HSE06-D3(BJ)//r²SCAN+rVV10 run on α-quartz SiO2(0001) with 9.7 F per nm², etch step (*O)2SiF2 + H2O(g) → (*O)SiF2(OH) + *OH (H2O breaking the Si-O back bond), 1.44 nm² cell (remark: r2SCAN+rVV10 missed its lab check on barriers; a higher saddle may lie on the way) finished: activation barrier relative to the adsorbed reactants = 1.17 eV, ΔE‡ measured from the separated reactants = 0.90 eV, reverse activation energy = 1.01 eV
r²SCAN+rVV10 run on clean Ge(001)-(2×1) apart from the reaction site, reaction GeH2* → Ge* + H2(g) (elimination from an adsorbed fragment; the group's H leaves with one of its own H atoms) bridging the two atoms of one dimer (Ge and Ge), periodic surface cell, 2.56 nm² (remark: not checked against measurements; the surface rearranged as it relaxed) finished: barrier height = 1.10 eV, reverse barrier from the adsorbed products = 0.49 eV
r²SCAN+rVV10 run on clean TiN (100) facet, reaction Ru(tmm)(CO)3 → Ru(tmm)(CO)2* + CO* (Ru(tmm)(CO)3 = tricarbonyl(trimethylenemethane)ruthenium) at a full inhibitor layer of pivalic acid (bound by tBuCOOH → C5H9O2* + ½ H2; 3.9 per nm²), simulation cell cross-section 1.78 nm² (remark: not checked against measurements; from a constrained structure, not a true saddle; its electronic state is in doubt; the reference layer relaxed to a lower form) finished: activation energy from the adsorbed state = 5.83 eV
rev-vdW-DF2//r²SCAN+rVV10 run on clean Si(001)-2×1, with one C atom in the nearest like top site that isn't bonded to the site, reaction GeH4(g) → GeH3* + H* (dissociative adsorption) at the two atoms of one dimer (bare Si and bare Si), 2.36 nm² cell (remark: r2SCAN+rVV10 missed its lab check on barriers) finished: activation barrier relative to the adsorbed state = 0.29 eV, apparent barrier referenced to separated reactants = -0.09 eV, reverse activation energy = 2.11 eV
RPBE//r²SCAN+rVV10 run on clean Si(111)-2×2 with adatoms, reaction AsH3(g) → AsH2* + H* (dissociative adsorption; AsH2 goes to the Si adatom and H to the Si rest atom) at an adatom and the nearest rest atom (bare Si and bare Si), 1.54 nm² cell (remark: r2SCAN+rVV10 missed its lab check on barriers) finished: activation barrier relative to the adsorbed state = 0.18 eV, apparent barrier referenced to separated reactants = 0.16 eV, reverse activation energy = 1.84 eV
rev-vdW-DF2//r²SCAN+rVV10 run on β-Si3N4(0001) with OH and NH coverages of 6.0 and 6.0 nm⁻², etch step (*N)2(*NH)Si(OH) + HCl(g) → (*N)(*NH)SiCl(OH) + *NH (HCl breaking the Si-N back bond (to *N)), supercell cross-section 1.50 nm² (remark: r2SCAN+rVV10 missed its lab check on barriers; the surface is metastable, as it has a lower form) finished: activation barrier relative to the adsorbed reactants = 2.91 eV, ΔE‡ measured from the separated reactants = 2.58 eV, reverse energy barrier ΔE‡ relative to an intermediate = 2.38 eV
ωB97M-V//r²SCAN+rVV10 run on Si0.5Ge0.5(100)-(2×1), with one H on each dimer atom, etch step (*Ge)2(*SiH)GeH + H2O(g) → (*Ge)2(*SiH)Ge(OH) + H2(g) (H2O replacing H), 1.22 nm² cell (remark: r2SCAN+rVV10 missed its lab check on barriers; one random arrangement of the alloy) finished: activation barrier relative to the adsorbed state = 1.93 eV, energy of the TS referenced to the separated reactants = 1.66 eV, reverse barrier from the adsorbed products = 1.67 eV, overall activation energy with desorption included, taken as the largest climb from any state to a later one = 1.93 eV
rev-vdW-DF2//r²SCAN+rVV10 run on hydroxylated monoclinic HfO2(001), with 7.6 bridging OH per nm², reaction O-H* + (O)2HfCl2* → (O)3HfCl* + HCl (later ligand exchange; following O-H* + HfCl4 → O-HfCl3* + HCl and then O-H* + O-HfCl3* → (O)2HfCl2* + HCl; the grafted Hf is bonded to three O of the surface; one surface proton has also moved), 1.06 nm² cell (remark: r2SCAN+rVV10 missed its lab check on barriers; may be largely strain; the saddle may be that of another motion) finished: barrier height = 1.31 eV, barrier for the back reaction out of an intermediate = 0.45 eV, overall reaction barrier, maximum energy rise from any state to a subsequent state, including product desorption = 1.57 eV
rev-vdW-DF2 on r²SCAN+rVV10 geometries run on amorphous SiO_x (x = 1.5) in a supercell of composition Si44O66, reaction Si-Si + NH3 → Si-NH2 + H-Si of one molecule with one Si-Si bond, for a typical Si–Si bond of 2.33 Å, with 3 O and 1 Si neighbors on the attacked atom and 1 O and 3 Si on the leaving atom, whose other bonds make angles of 104°, 108° and 114° with this bond (remark: barely checked against measurements; the glass is a bond-switching model; other bonds change too; probably about 0.2 eV too low, to judge by coupled cluster on molecules; the highest of 2 saddles; includes the molecule's move from another atom, where it may react more easily) finished: activation energy relative to the molecule's lowest-energy state next to the bond = 2.60 eV
optB88-vdW//r²SCAN+rVV10 run on amorphous Al2O3 with 7.2 OH per nm², reaction C3H7Cl2OSi* + H* → C3H8Cl2OSi at a full inhibitor layer of trichloro(propyl)silane (bound by Si(nPr)Cl3 + H* → SiC3H7Cl2* + HCl; 2.7 per nm²), 1.11 nm² cell (remark: r2SCAN+rVV10 missed its lab check on layers' densities and losses; one patch of a glass that a learned potential made; the slab has a lower form) finished: activation energy Ea = 0.66 eV, reaction energy ΔE, products in the adsorbed state = 0.63 eV, ΔEr (gaseous product desorbed) = 1.83 eV, ΔE_des (gaseous product) = 1.19 eV
optB88-vdW//r²SCAN+rVV10 run on hydroxylated m-ZrO2(-111) slab carrying 4.5 bridging OH per nm², reaction C4H9S* → C4H8 + S* + H* at a full inhibitor layer of butanethiol (bound by BuSH + OH* → C4H9S* + H2O; 3.0 per nm²), simulation cell cross-section 1.33 nm² (remark: r2SCAN+rVV10 missed its lab check on layers' densities and losses) finished: activation energy Ea = 2.31 eV, reaction energy ΔE, products in the adsorbed state = 1.78 eV, ΔEr (gaseous product desorbed) = 2.47 eV, ΔE_des (gaseous product) = 0.69 eV
PBE0-D3(BJ) on r²SCAN+rVV10 geometries run on amorphous SiBCN with 8% H (modelled as Si28B24N54C8H10), reaction B-N + NH3 → B-NH2 + H-N of one molecule with one B-N bond, at one 1.45 Å bond picked as typical, with the attacked B bonded to 2 N and 1 C, and the leaving N to 1 B and 2 Si at angles of 104° and 116° to the bond (remark: barely checked against measurements; the glass is a bond-switching model; other bonds change too; this glass's gap and easiest reactions may be those of defects; probably about 0.2 eV too low, to judge by coupled cluster on molecules; includes the molecule's move from another atom, where it may react more easily; the attacked bond doesn't fully break) finished: activation energy relative to the molecule's lowest-energy state next to the bond = 3.54 eV
r²SCAN+rVV10 run on clean tungsten (110) surface, reaction SiMe2(C2H4CF3)(NMe2) → SiC6H13NF3* + CH3* (SiMe2(C2H4CF3)(NMe2) = (dimethylamino)dimethyl(3,3,3-trifluoropropyl)silane), simulation cell cross-section 1.13 nm² (remark: this method missed its lab check on barriers) finished: activation energy from the adsorbed state = 0.79 eV, transition-state energy referenced to the reactants at infinite separation = -0.74 eV
r²SCAN+rVV10 run on Rh(111) with 9.1×10¹⁴ F/cm² on its terrace, etch step *RhF2 + *F → RhF3(g) (the Rh is an adatom, and takes F from the terrace), 0.99 nm^2 surface supercell (remark: not checked against measurements; a higher saddle may lie on the way; r2SCAN+rVV10's magnetism here may be an artefact) finished: activation energy barrier = 0.12 eV, reverse barrier from the adsorbed products = 0.19 eV
r²SCAN+rVV10 run on bare C54-TiSi2(001), reaction HfCl4 → HfCl3* + Cl*, 1.57 nm² cell (remark: this method missed its lab check on barriers; an unconfirmed saddle; other bonds change too; the saddle may be that of another motion; the slab has a lower form) finished: activation energy from the adsorbed state = 0.12 eV, transition-state energy referenced to the reactants at infinite separation = -3.40 eV
HSE06-D3(BJ)//r²SCAN+rVV10 run on clean Si(001)-2×1 with +3.0% in-plane biaxial strain, reaction Al (second layer) + Si (top layer) → Al (top layer) + Si (second layer) (direct exchange between the top two layers; the two bonded atoms swap places directly, with no adatom or vacancy to help), periodic surface cell, 2.51 nm² (remark: not checked against measurements; a bare dimer is flat rather than buckled in some state; its electronic state is in doubt; on this stretched face a flat dimer may be lower) finished: activation barrier from an intermediate = 1.89 eV, reverse activation energy = 2.34 eV
HSE06-D3(BJ)//r²SCAN+rVV10 run on (10-10) face of GaN with no preadsorbed species, etch step (*Cl)2(*N)GaCl → the surface without it + GaCl3(g) (GaCl3 leaving; once the site has reacted with 3 Cl2), supercell cross-section 0.99 nm² (remark: not checked against measurements; it's only for a move to another site; the saddle may be that of another motion) finished: ΔE‡ = 0.72 eV, reverse energy barrier ΔE‡ relative to an intermediate = 1.87 eV, effective barrier (largest energy rise from an earlier to a later state along the pathway, including desorption) = 3.24 eV
rev-vdW-DF2//r²SCAN+rVV10 run on a-InGaZnO4 surface, OH coverage 6.9 nm⁻², reaction O-SnMe3* + H2O → O-SnMe2(OH)* + CH4 (co-reactant's ligand exchange; following O-H* + SnMe4 → O-SnMe3* + CH4; the grafted Sn is bonded to one O of the surface), periodic surface cell, 1.16 nm² (remark: r2SCAN+rVV10 missed its lab check on barriers; a lower path may exist; one patch of a glass that a learned potential made) finished: activation barrier relative to the adsorbed state = 1.39 eV, apparent barrier referenced to separated reactants = 0.74 eV, reverse barrier from the adsorbed products = 1.73 eV, overall reaction barrier, maximum energy rise from any state to a subsequent state, including product desorption = 1.39 eV
PBE0-D3(BJ) on r²SCAN+rVV10 geometries run on F-doped silicon oxide (SiOF) with 7 at.% F (amorphous Si36F8O68 model), reaction Si-F + H2 → Si-H + HF of one molecule with one Si-F bond, bond with the minimum transition-state energy among those sampled (remark: barely checked against measurements; the glass is a bond-switching model; probably about 0.2 eV too low, to judge by coupled cluster on molecules) finished: activation energy relative to the molecule's lowest-energy state next to the bond = 2.62 eV
r²SCAN+rVV10 run on amorphous MoO3 with 4.1 OH/nm² (model of the native oxide on Mo), reaction O-H* + Ru(dmpd)2 → O-Ru(dmpd)* + Hdmpd (Ru(dmpd)2 = bis(2,4-dimethylpentadienyl)ruthenium), simulation cell cross-section 1.46 nm² (remark: this method missed its lab check on barriers; a structure isn't fully relaxed; from a constrained structure, not a true saddle; includes a surface proton's move; its electronic state is in doubt; one patch of a glass that a learned potential made) finished: activation energy from the adsorbed state = 1.60 eV